Simulation summary

We ran r²SCAN shifted to the HSE06 gap on Cs3ZrF7 [Cm] and found that its absorption threshold for vertical transitions at α = 1 μm⁻¹ is 8.31 eV, its calculated absorption threshold measured from the band-gap energy is 0.66 eV, its absorption threshold for vertical transitions at α = 10 μm⁻¹ is 8.79 eV, its direct absorption coefficient at 589 nm is 0.00 per μm and its ideal solar cell efficiency for a 0.5 μm thick absorber with direct absorption only is 0.0 %.
When Y3Pd2CuAl3 [P-62m] is calculated with r2SCAN meta-GGA, the partial DOS of Y 4d states at EF per eV and Y atom is 0.69, the partial DOS of Pd 4d states at EF per eV and Pd atom is 0.17, the partial DOS of Cu 3d states at EF per eV and Cu atom is 0.088 and the partial DOS of Al 3p states at EF per eV and Al atom is 0.42.
When Ag2Au8Ge [P4/mmm] is calculated with r2SCAN meta-GGA, the ε2^inter(0.5 eV) is 80, the ε2^inter(0.75 eV) is 45, the ε2^inter(1 eV) is 28, the ε2^inter(1.25 eV) is 17, the ε2^inter(1.5 eV) is 9.3 and the ε2^inter(2 eV) is 5.0.
When VSe4Br [C2/c] is calculated with r²SCAN+rVV10, the average QTAIM atomic volume of V is 9.1 Å^3, the average QTAIM atomic volume of Se is 25.8 Å^3 and the average QTAIM atomic volume of Br is 31.3 Å^3.